First-principles data

Q: What does WC give for Fe$_{7}$Pd (space group No. 139)?
A: The total magnetic moment per atom is 2.38 μ_B/atom.